Computed values

monoclinic C16H24I4CuN2 (C2, no. 5)
functional: PBEsol+SOC
largest atomic spin magnetic moment: 0.302 μ_B
max. abs. orbital moment on a single atom: 0.029 μ_B

monoclinic Be2Sn2P3As (C2, no. 5)
functional: PBEsol
ΔE_f: -0.21 eV per atom

orthorhombic BaZn2Si2O7 (Cmcm, no. 63), shear strain of +4.5% between the [100] and [001] directions
functional: PBEsol
calculated energy gap: 3.39 eV

rhombohedral CoAu2AgIn2 intermetallic (R3m, no. 160)
functional: HSE06
net magnetic moment μ: 0.37 μB/atom

monoclinic Y6ScInN8 (yttrium scandium indium nitride) (C2/m, no. 12), +2% equibiaxial strain in (001), other strain components zero
functional: optB88-vdW
calculated energy gap: 0.56 eV

orthorhombic CoRu2 intermetallic (Cmcm, no. 63)
functional: r2SCAN
bulk modulus B: 313 GPa

tetragonal Hf3VCo4 intermetallic (P4/mmm, no. 123)
functional: N12
net magnetic moment μ: 0.51 μB/atom

trigonal Li2AgF3 (lithium silver fluoride) (P-3m1, no. 164)
functional: HSE06
crystallographic density D_x: 4.861 g cm⁻³
average nearest-neighbor distance: 2.109 Å
lattice constant a: 2.956 Å
lattice parameter c: 8.069 Å
Li-site bond length averaged over the 6 nearest neighbours: 2.044 Å

hexagonal SbCl5 (P6_3/mmc, no. 194), under 1 GPa
functional: r2SCAN+D4
remark: doubtful
m_h* (harmonic average over directions): 3.372 m0

tetragonal BaCdO2 (barium cadmium oxide) (P4/mmm, no. 123)
functional: HSE06
elastic stiffness coefficient c44: 47.37 GPa
VRH Poisson's ratio: 0.291
longitudinal sound speed in the polycrystalline material: 4.763 km s⁻¹
transverse sound velocity v_t of the polycrystalline aggregate: 2.584 km s⁻¹
elastic-constant Debye temperature T_D: 331.6 K

monoclinic Li2CuSbS4 (Pc, no. 7), -2% equibiaxial strain in (001)
functional: HSE06
calculated direct gap E_g,dir: 2.164 eV
median optical excitation energy: 6.654 eV

trigonal MnAs2O6 (P-31m, no. 162), spiral magnetic structure, 120° turn angle
functional: AM05+U
net magnetic moment μ: 0.00 μB/atom

tetragonal Y2ZrIr3 intermetallic (P4/mmm, no. 123), +1% equibiaxial strain in (001)
functional: PBEsol
average in-plane stress (tensile positive): 2.287 GPa

rhombohedral Te (R-3, no. 148)
functional: PBEsol+D3
calculated energy gap: 0.79 eV
experimental value: Te (helical chains): band gap = 0.33 eV

tetragonal SnSi4 (tin silicide) (I-4m2, no. 119), -1% equibiaxial strain in (001)
functional: r2SCAN
atomic volume: 22.4 Å3/atom

tetragonal AuIn4 intermetallic (I4_1/a, no. 88), in the unit cell of AuSn4
functional: PBEsol
density of electronic states g(E) within roughly 0.2 eV on either side of the Fermi level: 0.421 states/eV per atom

B8 BeSe, under 6 GPa
functional: HSE06
calculated energy gap: 1.01 eV
experimental value: BeSe (F-43m) at ambient pressure: band gap = 4.2 eV

stannite Cu2ZnGeSe4
functional: r2SCAN+SOC
remark: doubtful: it includes the strain energy of another functional's geometry
ΔE_f: -0.43 eV per atom

rhombohedral Sn2GeSi (R3m, no. 160)
functional: GFN1-xTB (tight binding)
atomic volume: 28.1 Å3/atom

monoclinic Li2CrI4 (lithium chromium iodide) (C2/m, no. 12)
functional: HSE06
atomic volume: 30.8 Å3/atom

rhombohedral Li5HF4 (R-3m, no. 166), +4.5% equibiaxial strain in (0001), other strain components zero
functional: r2SCAN
m_e*: 0.75 m0

orthorhombic Ti4NiCu3 intermetallic (Pmm2, no. 25)
functional: PET-OMat-S (machine-learned potential)
bulk modulus B: 132 GPa

trigonal In2Al4As5Sb (P3m1, no. 156), under 4 GPa
functional: B3PW91
calculated direct gap E_g,dir: 1.745 eV

monoclinic SiS2 (P2_1/c, no. 14), in the unit cell of GeS2
functional: HSE06
calculated direct gap E_g,dir: 3.930 eV